DFT results

[HSE06 on r²SCAN+rVV10 geometries] polar Pca2₁ Hf0.75Zr0.25O2 containing Gd on 6.25% of cation sites together with compensating O-site vacancies on 1.56% of O sites, stress-free, one quasi-random Hf23Zr7Gd2O63 cell, uniform polarization reversal with oxygen crossing the cation planes, through Pbcm (remark: not checked against measurements): activation barrier for ferroelectric switching = 179.9 meV per formula unit
[PBEsol on r²SCAN+rVV10 geometries] a free-standing (001) film of 6 cation layers cut from monoclinic (P21/c) Hf0.5Zr0.5O2, Hf and Zr in alternate planes, 2×1 cell, bare, doped with 1 Ge for Hf per 53 Å² cell, dopants in the outermost cation layer at the face with the lower vacuum level before doping (remark: not checked against measurements; includes a lasting rearrangement of the host): energy to incorporate germanium from rutile-structured GeO2 while expelling monoclinic HfO2 = -0.525 eV per Ge, dopant-induced change in the vacuum energy difference across the slab (surface with higher E_vac before doping minus the opposite surface) = -0.61 eV
[HSE06-D3(BJ)//r²SCAN+rVV10] (0001) surface of β-Si3N4 terminated by F (6.0 nm⁻²) and NH (6.0 nm⁻²), etch step (*N)2(*NH)SiF + CH3F(g) → (*N)2SiF2 + *NH(CH3) (CH3F breaking the Si-N back bond (to *NH)), 1.50 nm² cell (remark: one edge is a state of the slab's back; the path runs on past a lower adduct): calculated HOMO–LUMO gap of the thin slab with the reaction products adsorbed, including surface states = 4.97 eV
[PBEsol] monolayer NbOI2 in the NbOI2-type structure, at +4% strain along the metal-oxygen chain axis with the other axis held, relaxed from a polar start (remark: the same calculation in r2SCAN+rVV10 missed its lab check): polar metal displacement dM along the metal–oxygen chain = 0.212 angstrom
[DD-RSH-CAM] MgZnSe2 in P-4m2, H at the Se position, an ordered alloy (remark: this method missed its lab check): highest thermodynamically stable charge state = 1 e, lowest charge state that is stable = -1 e
[RPBE//rev-vdW-DF2] reaction Ru(chd)(CO)3* → Ru(chd)(CO)2* + CO* on Al-terminated RuAl(100) precovered with 14.9 Al per nm², 1.61 nm² cell, chd: 1,3-cyclohexadiene (remark: the surface itself rearranges; the saddle has no imaginary mode on a rigid slab; the layer is metastable; the reactant is unbound in this method, so this means little): Ea from the adsorbed reactant = 0.71 eV
[r²SCAN+rVV10 on rev-vdW-DF2 geometries] Co(0001) (clean surface), ordered monolayer of the phosphonic acid C10H6F17O3P (R-PO(OH)2 → RPO3H* + ½ H2, R = 1H,1H,2H,2H-perfluorodecyl), 3.81 molecules per nm², 2 per cell (remark: this kind of calculation missed its lab check; such changes were mostly too negative): work-function modification Δϕ due to the coating = -0.08 eV
[LAK on r²SCAN geometries] amorphous indium-gallium oxide (2:1 In:Ga), Ga atom (bonded to 4 O at 1.86 to 1.89 Å), defect-free, quenched sample 7 (remark: such values missed their lab check; a learned potential made the glass): ⁷¹Ga NMR quadrupolar coupling parameter C_Q = -15.5 MHz
[HSE06] m-hafnium dioxide, Ba at the Hf position neighboring Sn at the Hf position, charge -1, spin 1/2, about C1 symmetry, nucleus: O with 1 Sn at 1.99 Å, 1 O at 2.04 Å, 2 Hf at 2.08 to 2.85 Å and 1 Ba at 2.48 Å, 2.04 Å from the atom with the most spin: p-orbital spin population in the atom's PAW sphere = 0.372 electrons
[ωB97M-V//ωB97X-D3(BJ)] the gas-phase dissociation ZrCl3(NiPr2)⁻ → ZrCl3⁻ + NiPr2 (remark: not checked against measurements; a ground state's spin is unsure): ΔE of dissociation at 0 K = 3.60 eV
[r²SCAN] zinc-blende ZnSe, N at the Se position neighboring a Se vacancy defect, charge +1, Cs symmetry, local vibrational mode: the 4th highest of 4, mostly of atoms other than the defect's N (remark: the structure may be metastable in r2SCAN): mode frequency (harmonic) = 267 1/cm
[r²SCAN] amorphous gallium-zinc oxide (1:5 Ga:Zn), O atom (bonded to 1 Ga and 2 Zn; 3.59 Å from the defect) at interstitial H (charge -1; as H on metal; nearest metals Zn at 1.7 Å, Zn at 1.8 Å, Zn at 2.8 Å, Zn at 3.3 Å and Zn at 3.4 Å) (remark: such values missed their lab check; a learned potential made the glass; usually not the lowest form at this charge): ¹⁷O C_Q = 4.41 MHz, electric-field-gradient (EFG) asymmetry η = 0.35
[HISS] β-Ga2O3 in C2/m, Mg on Ga's site next to a vacancy of Ga, on the Ga site with 4 O neighbours at a mean 1.84 Å and the Ga site with 6 O neighbours at a mean 2.00 Å, net spin 2 μB at charge -2 and 1 μB at charge -3, in a metastable form at charge -2 (remark: the pair isn't bound at some charges; an unsure charge correction; its two charges lie on unlike sites; this method missed its lab check): charge-state transition level (3-/2-) referenced to the VBM = 2.38 eV, charge-state transition level (3-/2-) under the CBM = 3.01 eV
[r²SCAN+rVV10] bare rutile GeO2(110), top Ge atom (originally bonded to 5 O) carrying 3 hfac (the surface has 3 H on its O atoms), 1.43 nm² cell (remark: a state may be metastable; crowded by its periodic images; sensitive to the slab's thickness): atomic charge of Ge from Bader analysis = 2.61 e, total net charge on the ligands (Bader) = -1.97 e, displacement of the Ge atom toward the vacuum = 3.26 angstrom, length of the shortest bond between Ge and a surface atom = 1.79 angstrom, number of remaining Ge–surface bonds = 1
[PBEsol] bromellite (beryllium monoxide), Cl at the O position neighboring an O vacancy defect, in the lowest form on its migration path (remark: the pair may not be bound; a rival form or path lies close; not checked against measurements): lowest principal value of the elastic dipole tensor for q = +3, EF = E_VBM (positive = expansive) = 19.4 eV, second-largest principal value of the elastic dipole tensor Pij at q = +3 with the Fermi level at the valence band edge (positive sign for expansion) = 19.6 eV, largest principal value of the elastic dipole tensor in charge state +3 with the Fermi level at the VBM (positive for lattice expansion) = 36.2 eV
[PBE0-D3(BJ)//ωB97X-D3(BJ)] the gas-phase ligand exchange Co(CH2CHCH2)(CO)3 + SiH2I2 → CoI(CO)3 + SiH2ICH2CHCH2 (remark: not checked against measurements): molar reaction enthalpy ΔrH at T = 298 K = -22.4 kJ/mol